Compound; Symmetry; Theory; Cu spin moment magnitude (with SOC) [μ_B]; Am spin moment magnitude (with SOC) [μ_B]
AmCu₂Sr₂TlO₇; #25; r2SCAN; 0.42; 5.17